Calculated properties

With CCSD(T) with measured sublimation enthalpies and rev-vdW-DF2's formation energy of the solid, we obtain for the reaction ScCp3(g) + SiHCl3(g) + 5/2 H2(g) → ScSi(s) + 3 CpH(g) + 3 HCl(g) a ΔH$_{r}$ at 298 K of 4.03 eV.

With ωB97M-V with measured sublimation enthalpies and rev-vdW-DF2's formation energy of the solid, we obtain for the reaction Cu(hfac)2(g) + 4 [AlH(CH3)2]2(g) → CuAl2(s) + 2 AlH2(hfac)(g) + 4 Al(CH3)3(g) + 4 CH4(g) (hfac: hexafluoroacetylacetonate) (remark: this method missed its lab check) a ΔH$_{r}$ at 298 K of -3.23 eV.

With ωB97M(2) with measured sublimation enthalpies and rev-vdW-DF2's formation energy of the solid, we obtain for the reaction 5 MoH2Cp2(g) + 3 SiHCl3(g) + 3 H2(g) → Mo5Si3(s) + 10 CpH(g) + 9 HCl(g) (remark: the same calculation in ωB97M-V missed its lab check) a ΔH$_{r}$ at 298 K of 4.93 eV.

With ωB97M(2) with measured sublimation enthalpies, we obtain for the reaction Ir(hfac)(CO)2(g) + 9/2 CH3CH2OH(g) → Ir(s) + 9/2 CH3CHO(g) + 3/2 C2H2(g) + 4 CO(g) + 1/2 H2(g) + 6 HF(g) (hfac: hexafluoroacetylacetonate) (remark: the same calculation in ωB97M-V missed its lab check) a ΔH$_{r}$ at 298 K of 5.68 eV.

With CCSD(T) with measured sublimation enthalpies and rev-vdW-DF2's formation energy of the solid, we obtain for the reaction TaH3Cp2(g) + 4 SiHCl3(g) + 13/6 H2(g) → TaSi2(s) + 10/3 CH3CCH(g) + 2 SiCl2(g) + 8 HCl(g) a ΔH$_{r}$ at 298 K of 12.42 eV.

With ωB97M(2) with measured sublimation enthalpies, we obtain for the reaction Rh(hfac)(CO)2(g) + 1/2 N2H4(g) → Rh(s) + 2 CF3CHO(g) + HCN(g) + 2 CO(g) (hfac: hexafluoroacetylacetonate) (remark: the same calculation in ωB97M-V missed its lab check) a ΔH$_{r}$ at 298 K of 2.13 eV.

Calculations on the reaction 2 Al(CH3CH(CH2)CH3)3(g) + NiCp(NO)(g) → NiAl(s) + AlCp(g) + 6 CH3C(CH2)CH3(g) + 3 H2(g) + NO(g) with CCSD(T) with measured sublimation enthalpies and rev-vdW-DF2's formation energy of the solid yield a ΔH$_{r}$ at 298 K of 4.02 eV.

Calculations on the reaction Co(CH2CHCH2)(CO)3(g) + 3/8 (CH3)3CNH2(g) → Co(s) + 3/8 CH3C(CH2)NH2(g) + 13/8 CH2CCH2(g) + 3/2 CO2(g) with ωB97M(2) with measured sublimation enthalpies (remark: the same calculation in ωB97M-V missed its lab check) yield a ΔH$_{r}$ at 298 K of 4.25 eV.

Calculations on the reaction Pt(MeCp)(CH3)3(g) + 4 chd(g) → Pt(s) + MeCpH(g) + 4 C6H6(g) + 2 H2(g) + 3 CH4(g) (MeCpH: 1-methylcyclopentadiene, chd: 1,3-cyclohexadiene) with ωB97M(2) with measured sublimation enthalpies (remark: the same calculation in ωB97M-V missed its lab check) yield a ΔH$_{r}$ at 298 K of -4.17 eV.

With CCSD(T) with measured sublimation enthalpies and rev-vdW-DF2's formation energy of the solid, we obtain for the reaction Sc(MeCp)3(g) + 3 AlH3(N(CH3)3)(g) → Al3Sc(s) + 3 cyclo[C(CH2)CHCHCHCH](g) + 3 N(CH3)3(g) + 6 H2(g) a ΔH$_{r}$ at 298 K of 5.71 eV.

With ωB97M(2) with measured sublimation enthalpies, we obtain for the reaction Ni(Me-amd)2(g) + 2 SiH(CH3)3(g) → Ni(s) + 2 [CH3][N]1[SiH]2[N]([CH3])[C]12[CH3](g) + 3 C2H6(g) (Me-amd: N,N'-dimethylacetamidinate) (remark: the same calculation in ωB97M-V missed its lab check) a ΔH$_{r}$ at 298 K of 2.21 eV.

With ωB97M(2) with measured sublimation enthalpies and rev-vdW-DF2's formation energy of the solid, we obtain for the reaction MoF$_{6}$(g) + 7/2 SiH$_{2}$I$_{2}$(g) → MoSi$_{2}$(cr) + 3/2 SiF$_{4}$(g) + 7 HI(g) (remark: the same calculation in ωB97M-V missed its lab check) a ΔH$_{r}$ at 298 K of -5.44 eV.

With ωB97M(2) with measured sublimation enthalpies, we obtain for the reaction Mo((CH3)3CN)2(N(CH3)2)2(g) + CH3CH(CH3)OH(g) → Mo(s) + 2 CH3C(CH3)NH(g) + CH3C(CH3)O(g) + 2 CH3NCH2(g) + 2 CH4(g) (remark: the same calculation in ωB97M-V missed its lab check) a ΔH$_{r}$ at 298 K of 1.86 eV.

Calculations on the reaction 7/3 Al(C2H5)3(g) + RuCl4(g) → RuAl(s) + 4/3 AlCl3(g) + 7 C2H4(g) + 7/2 H2(g) with ωB97M-V with measured sublimation enthalpies and rev-vdW-DF2's formation energy of the solid (remark: this method missed its lab check) yield a ΔH$_{r}$ at 298 K of -2.53 eV.

With ωB97M(2) with measured sublimation enthalpies and rev-vdW-DF2's formation energy of the solid, we obtain for the reaction 5 Ti(CH3CH(CH3)O)4(g) + 3 SiH4(g) → Ti5Si3(s) + 20 CH3C(CH3)O(g) + 16 H2(g) (remark: the same calculation in ωB97M-V missed its lab check) a ΔH$_{r}$ at 298 K of 25.44 eV.

Calculations on the reaction Co(iPr-amd)2(g) + 3 SiH2I2(g) → CoSi2(s) + 2 HiPr-amd(g) + SiI2(g) + 4 HI(g) (HiPr-amd: N,N'-diisopropylacetamidine, iPr-amd: N,N'-diisopropylacetamidinate) with ωB97M-V with measured sublimation enthalpies and rev-vdW-DF2's formation energy of the solid (remark: this method missed its lab check) yield a ΔH$_{r}$ at 298 K of 1.01 eV.

With ωB97M(2) with measured sublimation enthalpies, we obtain for the reaction Cu(dmap)2(g) + [Al(N(CH3)2)3]2(g) → Cu(s) + 2 Al(N(CH3)2)2(dmap)(g) + 2 CH3NCH2(g) + H2(g) (dmap: 1-dimethylamino-2-propoxide) (remark: the same calculation in ωB97M-V missed its lab check) a ΔH$_{r}$ at 298 K of 0.26 eV.

Calculations on the reaction Ru(C6H6)(tmm)(g) + 10 HCHO(g) → Ru(s) + 5 C2H2(g) + 10 CO(g) + 11 H2(g) (tmm: trimethylenemethane) with CCSD(T) with measured sublimation enthalpies yield a ΔH$_{r}$ at 298 K of 8.79 eV.

With ωB97M(2) with measured sublimation enthalpies and rev-vdW-DF2's formation energy of the solid, we obtain for the reaction Ti(CH3)2Cp2(g) + 2/3 Si3H8(g) → TiSi2(s) + 2 CpH(g) + 1/2 C2H4(g) + 5/3 H2(g) + CH4(g) (remark: the same calculation in ωB97M-V missed its lab check) a ΔH$_{r}$ at 298 K of -0.57 eV.

With ωB97M(2) with measured sublimation enthalpies, we obtain for the reaction WH2Cp2(g) + 4 CH3OH(g) → W(s) + 5 C2H4(g) + 4 HCHO(g) (remark: the same calculation in ωB97M-V missed its lab check) a ΔH$_{r}$ at 298 K of 4.47 eV.